Calculated properties

Cu2Sb-type MnAlGe [P4/nmm] by PBEsol → elastic modulus C13 82.28 GPa, elastic modulus C33 268.1 GPa, elastic modulus C44 68.04 GPa, largest local spin magnetic moment μ_spin 1.766 μB, isotropic Poisson ratio (VRH) 0.294, isotropic aggregate VP 6.132 km/s [observed: ordered moment 1.7 μB (Cu2Sb type, for Mn, M(I) site)]
SrTi3O7 [P2_1/m] by evGW0@PBEsol → optical transition energy (median) 9.420 eV